DFT results

tetragonal platinous sulfide, Nb incorporated on the Pt sublattice (NbPt), 1/16 substitution by r2SCAN (remark: doubtful: the moment doesn't fit the electron count, so bands are partly filled on this k-mesh) → M_tot per cell 2.259 Bohr magnetons, largest local magnetic moment (spin contribution) 1.167 Bohr magnetons
zinc monoxide, Na incorporated on the Zn sublattice (NaZn), 1/18 substitution by PBEsol (remark: doubtful) → M_tot per cell 0.077 Bohr magnetons, largest local magnetic moment (spin contribution) 0.005 Bohr magnetons
HgZn3S4 in R3m, neutral Zn vacancy (site 6 of 6), 48-atom cell by r2SCAN+D3(BJ)-ATM (remark: doubtful: the moment doesn't fit the electron count, so bands are partly filled on this k-mesh) → M_tot per cell 0.750 Bohr magnetons, largest local magnetic moment (spin contribution) 0.100 Bohr magnetons
NaCl in Immm, Te substituting for Cl, under +0.75% of biaxial strain in the (110) plane, 1 in 16 by WC → M_tot per cell 1 Bohr magnetons, largest local magnetic moment (spin contribution) 0.338 Bohr magnetons
ScAlO3 perovskite in Pnma, Ru substituting for Al, 1 in 8 by LAK → M_tot per cell 1 Bohr magnetons, largest local magnetic moment (spin contribution) 0.847 Bohr magnetons
low-pressure magnesium boronitride, Se incorporated on the B sublattice (SeB), 1/8 substitution by r2SCAN+rVV10 → M_tot per cell 1 Bohr magnetons, largest local magnetic moment (spin contribution) 0.191 Bohr magnetons
O4PuSr in #166, N incorporated on the O sublattice (NO) (4-fold site), 1/16 substitution by r2SCAN → M_tot per cell 7 Bohr magnetons
LiNbO3-type zinc metatitanate, Cu incorporated on the Zn sublattice (CuZn), 1/8 substitution by PBEsol → M_tot per cell 1 Bohr magnetons, largest local magnetic moment (spin contribution) 0.591 Bohr magnetons